We ran HSE06+D3 on Hf5Se2S13 (P21/m) and found that its calculated band gap is 1.56 eV. When Li3Zn2SbO6 (C2/m) is calculated with HSE06 hybrid DFT, the calculated band gap is 4.53 eV.